Compound	Space group	System	observed	Theory	Calculated band gap Eg [eV]
Mg3BN3	P4/mmm	-1% biaxial strain in the (001) plane	-	TPSSh	1.0
CdLi2GeBr6	R3	-	-	HSE06 hybrid DFT	3.4
Al6CuTi	Fm-3m	-	-	HSE06 hybrid DFT	0.0
AlN	F-43m	+1.2% shear strain between [001] and [110]	unstrained AlN (zincblende, F-43m): band gap = 5.4 eV (indirect)	M08-SO	7.2
Ag5YBa2S6	C2/m	-	-	r²SCAN0	3.0
FeGa2AsS3	Cm	on the lattice of Ga2AlAsS3	-	MGGAC	0.3
CuPdTa	P-6m2	-	-	r²SCAN+rVV10	0.0
V2W2CN3	Pm	on the lattice of Nb2V2CN3	-	PBEsol+DMFT	0.0